First-principles data

compound	symmetry	case	observed	method	remark	E_surf [J m⁻²]
PbSi2Ge3	Imm2, no. 44	(010)-oriented surface, slab thickness = 12.2 Å	-	r²SCAN	doubtful: it includes the strain energy of another functional's geometry	1.1
Ga5As3Sb2	C2, no. 5	(100)-oriented surface, slab thickness = 9.4 Å	-	PET-OMAD-S+D3(BJ) (machine-learned potential)	-	1.1
Ga3As2P	I-4m2	(100) surface, 4.0 Å film	-	GGA-PBE	-	0.5
Ru2PSb	Pmn2_1, no. 31	(100)-oriented surface, slab thickness = 9.4 Å	-	GGA-PBE	-	1.2
AlN	F-43m, no. 216	(110)-oriented surface, slab thickness = 4.6 Å	-	r²SCAN	doubtful: it includes the strain energy of another functional's geometry	2.6
Te	Pm-3m, no. 221	(001)-oriented surface, slab thickness = 16.0 Å	-	r²SCAN	doubtful: it includes the strain energy of another functional's geometry	0.2
GeSi2C2Sn	I-4m2, no. 119	(100)-oriented surface, slab thickness = 5.2 Å	-	PET-MAD-S 1.6 (machine-learned potential)	-	1.6
yuanjiangite (AuSn)	-	(11-20)-oriented surface, slab thickness = 4.3 Å	-	GGA-PBE	doubtful: it includes the strain energy of another functional's geometry	0.5
hcp Y	-	(0001)-oriented surface, slab thickness = 8.4 Å	-	DFT-LDA	doubtful: it includes the strain energy of another functional's geometry	1.2
Zn2SeTe	R3m, no. 160	(11-20)-oriented surface, slab thickness = 8.3 Å	-	PET-OMat-S+D3(BJ) (machine-learned potential)	-	0.4
Nb3CN2	P-6m2, no. 187	(11-20)-oriented surface, slab thickness = 4.5 Å	-	GGA-PBE	-	2.8
B20 NiSi	-	(001)-oriented surface, slab thickness = 9.0 Å	-	r²SCAN	doubtful: it includes the strain energy of another functional's geometry	1.0
HfTiN2	Pmmn	(001) surface, 18.7 Å film	-	SevenNet-0 (machine-learned potential)	-	2.4
ZnHgTe2	R3m, no. 160	(11-20)-oriented surface, slab thickness = 9.0 Å	-	PBE+U	doubtful: it includes the strain energy of another functional's geometry	0.1
Y2C electride	R-3m	(11-20) surface, 8.9 Å film	-	r2SCAN+rVV10	doubtful: it includes the strain energy of another functional's geometry	1.6
TiCuAl3	P3m1, no. 156	(11-20)-oriented surface, slab thickness = 8.3 Å	-	GGA-PBEsol	-	1.5
Cd4SeTe3	Cm	(010) surface, 11.5 Å film	-	GGA-PBE	-	0.2
Co2GeSi	P2_1, no. 4	(100)-oriented surface, slab thickness = 4.5 Å	-	GGA-PBE	doubtful: it includes the strain energy of another functional's geometry	1.3
La2SbBi	R-3m	(11-20) surface, 6.9 Å film	-	GGA-PBE	doubtful: it includes the strain energy of another functional's geometry	0.9
Hf2TaC3	P-3m1	(10-10) surface, 11.1 Å film	-	SevenNet-l3i5 (machine-learned potential)	-	3.4
β-Si3N4	-	(0001)-oriented surface, slab thickness = 5.9 Å	Si3N4 (phase not stated): mean surface energy = 1.8 J/m² (powder, clean, not oxidised)	GGA-PBE	-	2.6
GaPSe4	I-4, no. 82	(100)-oriented surface, slab thickness = 12.0 Å	-	PET-OMat-S (machine-learned potential)	-	0.2
AgRhO2	P63/mmc	(10-10) surface, 13.2 Å film	-	PW91	doubtful: it includes the strain energy of another functional's geometry	1.1
InAl4P3As2	Imm2, no. 44	(100)-oriented surface, slab thickness = 8.0 Å	-	r²SCAN	doubtful: it includes the strain energy of another functional's geometry	0.9
ZnSiN2	R3m, no. 160	(11-20)-oriented surface, slab thickness = 7.6 Å	-	PET-OMAD-S+D3(BJ) (machine-learned potential)	-	1.7
Zr3N2	R-3c, no. 167	(0001)-oriented surface, slab thickness = 5.2 Å	-	GGA-PBEsol	-	2.6
monoclinic InGaO3	C2/m	(100) surface, 19.1 Å film	-	GGA-PBEsol	-	0.5
CaB6	Pm-3m, no. 221	(110)-oriented surface, slab thickness = 14.6 Å	-	PET-MAD-S 1.6 (machine-learned potential)	-	3.4
vacancy-ordered double perovskite Rb2PdCl6	Fm-3m, no. 225	(111)-oriented surface, slab thickness = 11.4 Å	-	GGA-PBEsol	-	0.1
L12 TiZn3	Pm-3m, no. 221	(111)-oriented surface, slab thickness = 6.7 Å	-	optB86b-vdW	doubtful: it includes the strain energy of another functional's geometry	1.7
Pt2Mo-type MoNi2	-	(110)-oriented surface, slab thickness = 6.3 Å	-	MACE-MPA-0 (machine-learned potential)	-	2.3
Ga4AlAs4Sb	Cm, no. 8	(010)-oriented surface, slab thickness = 4.1 Å	-	GGA-PBE	doubtful: it includes the strain energy of another functional's geometry	0.5